With r2SCAN meta-GGA, we obtain for an O atom (bonded to 1 In and 2 Ga; 2.79 Å from the defect) at an O vacancy holding two H (charge +2; as one H on metal and a hydroxyl; the missing O was bonded to 2 Ga and 1 Zn; nearest metals Ga at 1.8 Å, Zn at 1.9 Å, Ga at 2.4 Å, In at 2.8 Å and Zn at 3.6 Å) in amorphous InGaZnO₄ generated with a cooling rate of 270 K/ps (remark: not checked against measurements; a learned potential made the glass; includes a lasting rearrangement of the glass; without the cell's charged background, about 0.2 eV higher per unit of positive charge; with the core hole its sign may differ) an initial-state O 1s core-level shift (CLS) from the mean O binding energy in the defect-free film of -0.08 eV and an initial-state O 1s core-level binding energy shift relative to the same atom in the defect-free structure of -0.96 eV.